Compound & System & Theory & Remark & Result \\
\hline
clean Cu(111) surface & reaction [C2H5O]* + MoO2Cl2 → Cl* + [C2H5O]MoO2Cl at a full inhibitor layer of ethanol (bound by EtOH → C2H5O* + ½ H2; 4.7 per nm²), simulation cell cross-section 1.48 nm² & optB88-vdW//r2SCAN+rVV10 & not checked against measurements & final-state energy with products adsorbed, relative to reactants at infinite separation -1.22 eV; reaction energy between isolated reactants and isolated products -0.62 eV \\
a-InGaZnO4 & Ga atom (neighbours O at 1.79, 1.85 and 1.89 Å; H at 1.61 Å; nearest metal Ga at 2.99 Å; 1.61 Å from the defect) at an O vacancy holding one H (charge +1; as H on metal; the missing O was bonded to 1 In, 1 Ga and 2 Zn; nearest metals Ga at 1.9 Å, Zn at 2.3 Å, Zn at 2.4 Å, In at 2.5 Å and Zn at 3.2 Å) & r²SCAN & not checked against measurements; a learned potential made the glass; without the cell's charged background, about 0.2 eV higher per unit of positive charge; with the core hole its sign may differ & initial-state Ga 1s core-level shift (CLS) from the mean Ga binding energy in the defect-free film 0.12 eV; initial-state ΔBE(Ga 1s) vs. the same atom without the defect 0.23 eV \\